compound  case  functional  electron affinity (EA) [eV]
(10-10)-oriented lonsdaleite-type elemental tin surface  12.0 Å film with H-terminated surfaces  r2SCAN meta-GGA  4.0